{"compound": "PtGaF6", "space_group": "P-1", "method": "r2SCAN", "V/N [Å³ per atom]": 12}